TaCu (Cmcm) by OFR2 => calculated band-gap energy 0.00 eV